Q: What does r2SCAN+D3(BJ)-ATM give for Mg at the Ag position (next to 12 Ag) in Ag<sub>3</sub>Cu<sub>4</sub> (R-3m) (x_Mg = 8.33%)?
A: The electronic density of states near the Fermi level (within about 0.4 eV) is 0.272 states/eV per atom.

Task: estimate the DFT-LDA result for a 2D form of ZnPSeS<sub>2</sub>.
Answer: IP 6.02 eV

Task: estimate the HSE06 hybrid DFT result for a neutral O vacancy (3-fold site) in Ba2BiNbO6 (R3) (30-atom cell, from the pure elements) (remark: doubtful: it includes the strain energy of another functional's geometry).
Answer: formation enthalpy 3.47 eV

Q: What does HSE06 hybrid DFT give for P at the S position (site 1 of 2) in Ge<sub>5</sub>S<sub>2</sub>SeTe<sub>2</sub> (Cm) (x_P = 25%)?
A: The calculated occupied-unoccupied gap is 0.000 eV.

Task: estimate the r2SCAN meta-GGA result for a neutral Rh-on-vanadium antisite defect in VRh<sub>2</sub>Pt (Ama2) (32-atom supercell, elemental reference states).
Answer: formation enthalpy 2.17 eV

Task: estimate the r2SCAN meta-GGA result for a (10-10)-oriented Mo<sub>2</sub>C surface (P-31m) (film 4.5 angstroms in thickness).
Answer: electronic density of states near the Fermi level (within about 0.2 eV) 0.929 states/eV per atom

Q: What does r2SCAN+D3(BJ) give for Ta<sub>3</sub>VN<sub>4</sub> (P-6m2)?
A: The calculated band-gap energy is 0.00 eV.

Q: What does HSE06 hybrid DFT give for a neutral O interstitial in HfZr6N7 (C2/m) (28-atom cell, from the pure elements) (remark: doubtful: it includes the strain energy of another functional's geometry)?
A: The formation enthalpy is -0.59 eV.

Task: estimate the PBEsol0 result for Y<sub>6</sub>NiI<sub>10</sub> (P-1).
Answer: calculated largest gap near E<sub>F</sub> 1.490 eV and calculated occupied-unoccupied gap 1.490 eV

Q: What does r2SCAN-L give for ScPdSi (P-6m2) (remark: doubtful: it includes the strain energy of another functional's geometry)?
A: The heat of formation is -0.87 eV atom⁻¹.

Task: estimate the GGA-PBEsol result for Si<sub>6</sub>C<sub>5</sub>Ge (C222).
Answer: calculated occupied-unoccupied gap 0.037 eV

Task: estimate the DFT-LDA result for neutral H in an interstitial position in CoSe (P-3m1) (36-atom simulation cell, Co-rich chemical potentials) (remark: doubtful: it includes the strain energy of another functional's geometry).
Answer: formation enthalpy 0.15 eV